Computed values

## β-Si3N4(0001) with 6.0 NH2 and 6.0 NH per nm², N atom (in C10H24MoN3; bonded to C and Mo; one of 2 alike) of the adsorbed product of the step N-H* + Mo(NtBu)2(NMe2)2 → N-Mo(NtBu)2(NMe2)* + HNMe2, coverage 0.67 per nm²
PBEsol ΔSCF on r²SCAN+rVV10 geometries results
remark: its lab check passed, but had no case like this; the product may have lower forms
BE(N 1s) relative to E_vac of the surface prior to adsorption (single-line experimental calibration): 401.47 eV
N 1s binding energy shift relative to the substrate peak: 0.92 eV